DFT results

Q: What does vdW-DF3-opt1 give for Cu3Au-type Pd3Sn?
A: The theoretical E_g is 0.0 eV.

Task: estimate the r2SCAN result for AgBiOTe (Cmme) (at a pressure of 1.5 GPa).
Answer: theoretical E_g 0.6 eV